Calculated properties

We ran r²SCAN+SOC on the (110) surface of ScAg4 (I4/m) (4.6 Å film) (remark: doubtful) and found that its density of electronic states g(E) within roughly 0.2 eV on either side of the Fermi level is 0.518 states/eV per atom. We ran HSE06 hybrid DFT on the (10-10) AlCu11 surface (P-62m) (11.4 Å thick film) (remark: doubtful) and found that its density of electronic states g(E) within roughly 0.2 eV on either side of the Fermi level is 0.261 states/eV per atom.